Calculated properties

crystal	space group	theory	net magnetic moment μ [Bohr magnetons per atom]
Na4Cu3FeO8	#166	r²SCAN+U	0.00
Li4Ca2MgGe2N6	#12	r²SCAN	0.00
TlAs3O8	#147	HSE	0.00
Zr3Al4C6	R-3m	r²SCAN	0.00
Ca3Bi2Te6	R-3m	r²SCAN+rVV10	0.00
Pt2InSe3	#164	r²SCAN	0.00
Zr4Zn2N	#227	r²SCAN	0.00
ordered Cd0.2Zn0.8Se	#82	r²SCAN+rVV10	0.00